Simulation summary

ωB97M-V//ωB97X-D3(BJ) run on the gas-phase dissociative ionization e⁻ + BMe2(Me-amd) → BMe(Me-amd)⁺ + CH3 + 2 e⁻, Me-amd: N,N'-dimethylacetamidinato (remark: not checked against measurements) finished: 0 K thermochemical limit for the reaction = 8.44 eV
binary-encounter-Bethe (BEB) theory on G0W0 levels//ωB97X-D3(BJ) run on gaseous La(NH2)(NMe2)2, name: amidobis(dimethylamido)lanthanum (remark: not checked against measurements) finished: total electron-impact ionization cross section at 8 eV = 0.178 Å², total electron-impact ionization cross section at 10 eV = 1.40 Å², total electron-impact ionization cross section at 12 eV = 3.13 Å², total electron-impact ionization cross section at 15 eV = 6.12 Å², total electron-impact ionization cross section at 20 eV = 12.1 Å², total electron-impact ionization cross section at 30 eV = 20.1 Å²
r2SCAN molecular dynamics run on uncovered TiN(100) substrate, one impact of a neutral 25 eV Ar atom, normal incidence, on a line 1.08 Å from N at the top and 1.12 Å from Ti 0.2 Å below the top, slab at 0 K, depth measured down from the highest host atom, negative above it (remark: one trajectory, not a mean) finished: slab kinetic energy at 199.2 fs = 7.60 eV, slab kinetic energy at 282.6 fs = 7.54 eV
DFT (r2SCAN) run on MgO (Fm-3m), Os on Mg's site, net spin 2 μB at charge +2 and 1 μB at charge +1 (remark: such values missed their lab check) finished: relaxation energy in charge state +2, from the equilibrium geometry of charge state +1 = 1.09 eV, SHR in charge state +2, from the geometry of charge state +1 = 13, effective vibrational quantum ħΩ at charge +2 along the generalized coordinate Q between charge states +2 and +1 = 77 meV, relaxation energy in charge state +1, from the equilibrium geometry of charge state +2 = 1.14 eV, SHR in charge state +1, from the geometry of charge state +2 = 14, effective vibrational quantum ħΩ at charge +1 along the generalized coordinate Q between charge states +2 and +1 = 75 meV
DD-RSH-CAM run on AlGa7As8 (#216), Nb_Al, atomically ordered alloy (remark: spin-orbit coupling matters here, and is left out; less sure for a partly filled d or f shell) finished: (+/0) CTL above the VBM = 0.32 eV, (+/0) CTL below the CBM = 1.39 eV
DFT (r2SCAN) run on interstitial O in a non-crystalline In-Ga-Zn mixed oxide (In:Ga:Zn = 5:1:3 by moles of metal), site hosting a peroxide anion at net defect charge 0, cation–O distances 2.03 Å (Zn), 2.18 and 2.65 Å (both In) for one atom, 2.10 and 2.16 Å (both In) for the other (remark: a learned potential made the glass; not checked against measurements, and a related check on crystals missed; a single hole may be bound too weakly; one site in one model) finished: (0/-) CTL below the CBM = 0.62 eV, (-/2-) CTL below the CBM = 0.55 eV, (0/-) CTL above the VBM = 0.57 eV, (-/2-) CTL above the VBM = 0.64 eV
DFT (PBEsol) run on amorphous InGaZnO4 surface with 6.9 OH groups per nm², band of the Ga-O stretch of OH bonded to Ga (mixed with the bend of OH bonded to two Zn; the lower in wavenumber of 2 such; 2 modes per cell) at the reacting site before the step O-H* + HfCl4 → O-HfCl3* + HCl, cell area 1.2 nm² (remark: not checked against measurements; one small patch, and a learned potential made the glass) finished: surface-normal component of the infrared intensity per cell = 30 km/mol
r2SCAN+rVV10 run on short-circuited Mo(110)/Hf0.5Zr0.5O2(001)/Mo(110) capacitor with a polar Pca2_1 film, 8 cation layers thick, ordered alloy under -1% biaxial strain, bcc Mo strained to match the film, abrupt interfaces, single domain, polarization relative to cubic fluorite (remark: this method missed its lab check; includes any change in the interface's bonding) finished: change in the interfacial barrier EC − EF on ferroelectric switching (P away from minus toward the electrode) = -0.17 eV, λ_eff of the electrode/film interface = -0.013 angstrom